Simulation summary

Compound & Space group & Theory & Enthalpy of formation [eV per atom] & lab value \\
\hline
ilmenite-type LiNbO3 & R-3 & r²SCAN & -2.77 & LiNbO3 (R3c): formation enthalpy = -1338 kJ/mol \\
CaTaB$_4$ & P6/mmm, no. 191 & r²SCAN & -0.59 & - \\
CsIr$_2$Sb$_2$ & I4/mmm, no. 139 & r2SCAN+rVV10 & -0.37 & - \\
Sr$_3$GeO & Pnma, no. 62 & r²SCAN & -1.60 & - \\